First-principles data

According to AM05+SOC, Cd incorporated on the Al sublattice (CdAl) in rhombohedral AlCo3Sc2 (#166) (1/4 substitution) (remark: doubtful: the result may owe much to the strain of another method's geometry) has a net spin moment of the cell of 10.44 μB, a largest spin moment on one atom of 1.030 μB and a largest orbital moment on one atom, in size of 0.073 μB.
According to r2SCAN+D3(BJ), Pt substituting for Te in TeO3 (R-3c) (1 in 8) has a net spin moment of the cell of 2 μB and a largest spin moment on one atom of 0.517 μB.
According to DFT (PBEsol), the neutral Ti vacancy (VTi) (site 1 of 2) in monoclinic Ti2HfSiO8 (#3) (calculated in a cell of 24 atoms) has a net spin moment of the cell of 4 μB and a largest spin moment on one atom of 0.512 μB.
According to DFT (PBEsol), a neutral P-on-I antisite (PI) in rhombohedral Ba2PI (#166) (calculated in a cell of 28 atoms) has a net spin moment of the cell of 2 μB and a largest spin moment on one atom of 0.698 μB.
According to DFT (r2SCAN), Zn incorporated on the Mn sublattice (ZnMn) in orthorhombic MnK2Se2 (#72) (1/6 substitution) (remark: not the ground state) has a net spin moment of the cell of 25 μB and a largest spin moment on one atom of 4.426 μB.
At the DFT (PBEsol) level, Er incorporated on the Ba sublattice (ErBa) in cubic barium stannate (#221) (1/8 substitution) (remark: doubtful) shows a net spin moment of the cell of 2.518 μB and a largest spin moment on one atom of 2.535 μB.
At the DFT (r2SCAN) level, Cu incorporated on the Zn sublattice (CuZn) (next to 4 S) in tetragonal ZnCdSSe (#115) (1/8 substitution) shows a net spin moment of the cell of 0.998 μB and a largest spin moment on one atom of 0.386 μB.
According to DFT (PBEsol), In incorporated on the Fe sublattice (InFe) (15-fold site) in xifengite (Fe5Si3) (1/20 substitution) (remark: doubtful) has a net spin moment of the cell of 25.38 μB.
According to r2SCAN+rVV10, Sn incorporated on the P sublattice (SnP) (site 1 of 2) in hexagonal calcium monophosphide (#189) (1/18 substitution) (remark: doubtful) has a net spin moment of the cell of 0.499 μB and a largest spin moment on one atom of 0.073 μB.
At the vdW-DF2 level, the neutral As vacancy (VAs) (next to 3 Al and 1 In) in triclinic Al3In4P4As3 (#1) (calculated in a cell of 28 atoms) (remark: doubtful: the moment doesn't fit the electron count, so bands are partly filled on this k-mesh) shows a net spin moment of the cell of 0.888 μB and a largest spin moment on one atom of 0.056 μB.
At the DFT (r2SCAN) level, S incorporated on the O sublattice (S(O)) (site 2 of 2) in orthorhombic VMg2O3 (#71) (1/18 substitution) shows a net spin moment of the cell of 0.000 μB and a largest spin moment on one atom of 2.298 μB.
At the DFT (PBEsol) level, the neutral Cl vacancy (VCl) (site 2 of 3) in a sheet of Nb3TeCl7 (calculated in a cell of 33 atoms) shows a net spin moment of the cell of 1 μB and a largest spin moment on one atom of 0.105 μB.
According to LDA+U, La incorporated on the Mo sublattice (LaMo) in 2H-molybdenum disulfide (#194) (1/8 substitution) (remark: doubtful) has a net spin moment of the cell of 1.815 μB and a largest spin moment on one atom of 0.263 μB.
According to optPBE-vdW, Ru incorporated on the Bi sublattice (RuBi) in hexagonal Bi2Si3O9 (#176) (1/4 substitution) has a net spin moment of the cell of 0.999 μB and a largest spin moment on one atom of 0.787 μB.
According to DFT (PBEsol), the neutral Ba vacancy (VBa) in double perovskite CdBa2TeO6 (calculated in a cell of 30 atoms) has a net spin moment of the cell of 2 μB and a largest spin moment on one atom of 0.138 μB.
According to DFT (PBEsol), Zn substituting for Si in β-cristobalite SiO2 (I-42d) (1 in 8) has a net spin moment of the cell of 2 μB and a largest spin moment on one atom of 0.310 μB.
At the DFT (r2SCAN) level, Sn incorporated on the N sublattice (SnN) in monoclinic AgNCO (#11) (1/8 substitution) shows a net spin moment of the cell of 1 μB and a largest spin moment on one atom of 0.101 μB.
According to r2SCAN+rVV10, P incorporated on the O sublattice (PO) (site 3 of 3) in monoclinic MoInO4F (#12) (1/16 substitution) has a net spin moment of the cell of 1 μB and a largest spin moment on one atom of 0.445 μB.
At the AM05 level, H incorporated on the O sublattice (HO) (4-fold site) in polar orthorhombic hafnium oxide (#29) (12.5% H-doped) shows a net spin moment of the cell of 0.987 μB and a largest spin moment on one atom of 0.191 μB.
According to hybrid DFT (HSE06), Co incorporated on the Nb sublattice (CoNb) in tetragonal potassium niobate (16.7% Co-doped) has a net spin moment of the cell of 2 μB and a largest spin moment on one atom of 1.209 μB.
At the PBEsol+D3(BJ) level, Br incorporated on the O sublattice (BrO) in rock-salt strontium oxide (#225) (1/16 substitution) (remark: doubtful: the moment doesn't fit the electron count, so bands are partly filled on this k-mesh) shows a net spin moment of the cell of 0.777 μB and a largest spin moment on one atom of 0.049 μB.
At the MGGAC level, Cl substituting for Se (site 1 of 2) in NaRhSe2 (R3m) (25% Cl) shows a net spin moment of the cell of 1 μB and a largest spin moment on one atom of 0.888 μB.
At the optB86b-vdW level, Bi incorporated on the Sn sublattice (BiSn) in tetragonal strontium orthostannate (#138) (1/4 substitution) (remark: doubtful) shows a net spin moment of the cell of 0.375 μB and a largest spin moment on one atom of 0.074 μB.
At the DFT (r2SCAN) level, Pb incorporated on the Ga sublattice (PbGa) in orthorhombic GaLiK2As2 (#64) (1/4 substitution) (remark: doubtful: the moment doesn't fit the electron count, so bands are partly filled on this k-mesh) shows a net spin moment of the cell of 0.885 μB and a largest spin moment on one atom of 0.103 μB.
According to DFT-LDA, the neutral Sn vacancy (VSn) in monoclinic SnGeSi2Se8 (#5) (calculated in a cell of 48 atoms) has a net spin moment of the cell of 2 μB and a largest spin moment on one atom of 0.561 μB.
At the rev-vdW-DF2 level, Sb substituting for Se (next to 3 W) in WMoS2Se2 (P3m1) (12.5% Sb) (remark: doubtful: the moment doesn't fit the electron count, so bands are partly filled on this k-mesh) shows a net spin moment of the cell of 0.819 μB and a largest spin moment on one atom of 0.088 μB.
At the r2SCAN+rVV10 level, Ba substituting for K in RbKZnGe (Amm2) (1 in 8) (remark: doubtful) shows a net spin moment of the cell of 0.000 μB and a largest spin moment on one atom of 0.000 μB.
At the r2SCAN+rVV10 level, Si incorporated on the As sublattice (SiAs) in rhombohedral BiAsSe3 (#160) (1/7 substitution) shows a net spin moment of the cell of 1 μB and a largest spin moment on one atom of 0.258 μB.
According to DFT (PBEsol), Mn incorporated on the Ge sublattice (MnGe) in stannite copper zinc germanium selenide (1/4 substitution) has a net spin moment of the cell of 3.005 μB and a largest spin moment on one atom of 3.410 μB.
According to DFT-LDA, Pb substituting for Sb (8-fold site) in YbMnSb2 (P4/nmm) (1 in 16) (remark: doubtful) has a net spin moment of the cell of 0.008 μB and a largest spin moment on one atom of 2.930 μB.
At the DFT (PBEsol) level, B incorporated on the O sublattice (BO) in cubic magnesium peroxide (#205) (1/32 substitution) shows a net spin moment of the cell of 1 μB and a largest spin moment on one atom of 0.121 μB.
According to DFT (r2SCAN), Pt incorporated on the Ag sublattice (PtAg) in wurtz-stannite GaCd2AgS4 (1/4 substitution) has a net spin moment of the cell of 1 μB and a largest spin moment on one atom of 0.461 μB.